DFT results

DFT-r2SCAN gives P on the Sc site at the coincidence interface between Al3Sc(111) and Ta-terminated TaN(0001) in the WC structure (solute replacing Sc, d = 0.7 Å from the interface plane, solute density 1/0.87 nm⁻², coincidence cell 1:4, twist 0°, ε(TaN) = -1.6%, -1.6%) (remark: not checked against measurements; an idealized interface, with no sites tried inside the TaN) an E_seg relative to a substitutional site in bulk Al3Sc (negative if bound) of -1.29 eV.
DFT-HSE06 gives W on Si's site in diamond cubic Si in Fd-3m (charge -1, spin 1/2, about D2d symmetry, nucleus: Si with 4 Si at 2.35 to 2.36 Å, 5.95 Å from the atom with the most spin, mean of 4 alike) (remark: the isotropic part lacks core polarization) a ²⁹Si Fermi contact term of -2.17 MHz and a silicon-29 dipolar hyperfine coupling constant (A∥ − A_iso)/2 of -0.41 MHz.
r²SCAN+rVV10//rev-vdW-DF2 gives the reaction Hf(N(CH3)2)(NH3)(Cp)* → Hf(HN(CH3)2)(NH2)(Cp)* on Hf/N-terminated HfN(100) (remark: the same calculation in rev-vdW-DF2 missed its lab check; only an estimate, as no saddle converged) a forward barrier E_a,fwd, referenced to the adsorbed reactant of 1.38 eV.
rev-vdW-DF2 predicts that a cluster of 2 Ir atoms on the bare monoclinic ZrO2(-111) surface (no reaction with the surface) (remark: the same calculation in r2SCAN+rVV10 missed its lab check; rests on an intact structure that is metastable against reacting with the surface; the heaped form may be barely stable, or a saddle) has an E(heaped or upright) − E(flat-lying) of 1.74 eV.
DFT-HSE06 predicts that V_O near the orthorhombic Hf0.5Zr0.5O2(100)/amorphous Al2O3 interface (at a depth of 2.9 Å in amorphous Al2O3 from interface 2, 3-fold coordinated by Al) (remark: one site in one model) has a net magnetic moment (spin only) in charge state 0 of 0.00 Bohr magnetons and a nearest Al–Al spacing across the vacancy for q = 0 of 3.16 Å.
HISS predicts that a vacancy of Sn in rutile SnO2 in P42/mnm (net spin 0 μB at charge 0 and 1 μB at charge -1, in a metastable form at charge 0) (remark: the same atoms are lower as another defect; a lower electronic state was found; one vibration describes it poorly; such values missed their lab check) has a Huang–Rhys factor on the q = 0 potential energy surface, starting from the q = -1 structure of 26, an effective vibrational quantum ħΩ at charge 0 along the generalized coordinate Q between charge states 0 and -1 of 85 meV and an effective vibrational quantum ħΩ at charge -1 along the generalized coordinate Q between charge states 0 and -1 of 37 meV.
DFT-PBEsol predicts that monoclinic (P21/c) Hf0.5Zr0.5O2 with Mg on 6.25% of the cation sites and Ta on 12.5% of the cation sites (stress-free, one quasi-random Hf13Zr13Ta4Mg2O64 cell) (remark: not checked against measurements) has an average ion-clamped dielectric constant ε_∞ of 5.15.
HSE06 on r²SCAN geometries gives Mo_Si at the Si core of the 90° Shockley partial dislocation in silicon carbide in F-43m, no. 216 (Burgers vector 1/6⟨112⟩, line along ⟨110⟩, glide plane (111), core structure: glide set, with the double-period reconstruction, one defect per 12.3 Å of line) (remark: the same calculation in r2SCAN missed its lab check in Si) a defect–dislocation binding energy for q = +1, positive for attraction of 0.96 eV and a defect–dislocation binding energy for q = 0, positive for attraction of 1.07 eV.